Formula	System	Functional	Remark	Axial ⁹¹Zr hyperfine coupling b (A∥ = a + 2b) [MHz]
baddeleyite (zirconium dioxide)	N$_\text{O}$–N$_\text{O}$, charge +1, spin 1/2, on the O site with 3 Zr at a mean 2.09 Å and the O site with 3 Zr at a mean 2.09 Å, about C1 symmetry, nucleus: Zr with 6 O at 2.09 to 2.27 Å and 1 N at 2.22 Å, 3.03 Å from the atom with the most spin	PBEsol on HSE06 geometries	the isotropic part lacks core polarization	-6.83